Ag at the Σ11 (113)[1-10] symmetric tilt grain boundary in bcc Mo, one solute atom per 0.99 nm²
functional: RPBE
remark: the same calculation in r2SCAN missed its lab check
segregation energy at the preferred site with respect to the substitutional position in bulk Mo (negative = exothermic): -1.40 eV